DFT results

Task: estimate the DFT (r2SCAN) result for trigonal Hg3Al3S3IBr2 (P31m, No. 157).
Answer: mean electronic relative permittivity 5.052 and long-wavelength refractive index (mean over directions) 2.248

Task: estimate the SOGGA result for tetragonal Cs2SeI4 (I4/mmm, No. 139) ((001) biaxial strain, ε = -2.4%).
Answer: mean electronic relative permittivity 3.993 and long-wavelength refractive index (mean over directions) 1.998